Computed values

Calculations on the (331) face of half-Heusler AuLiSb with r²SCAN yield a surface energy σ of 0.65 J m⁻².
Calculations on monoclinic C2O5Tl2 [C2/c] with r2SCAN+rVV10 yield a ρ of 6.31 g cm⁻³, an energy relative to the most stable decomposition products of 31 meV/atom and a cohesive energy (E_coh) of 5.08 eV/atom.
With r²SCAN, we obtain for hexagonal ordered Hg0.75Zn0.25 [P63/m] a ΔE_f of 0.09 eV/atom.
Calculations on orthorhombic Ge2IrNd [Immm] with GGA-PBEsol yield a ΔE_f of -0.83 eV/atom.
With PBEsol, we obtain for AlN: AlN with 1 C and 2 O added, and 2 N removed, in charge state −2, structure 2636e6 an E − E_initial of -0.59 eV.
With r2SCAN+rVV10, we obtain for RhTaO4 [I41md] a shear modulus of 90 GPa and a Young's modulus E of 241 GPa.
Calculations on the (10-2) face of monoclinic P2Y [P21/c] with r2SCAN+rVV10 yield a surface energy σ of 0.97 J m⁻².
With r²SCAN, we obtain for the (211) face of α-pentatantalum trisilicide [I4/mcm] a surface energy σ of 2.52 J m⁻².